Task: estimate the SCAN+rVV10 result for Cd substituting for Ti in C15 TiCo2 (Fd-3m) (1 in 8).
Answer: substitution energy E_sub 1.79 eV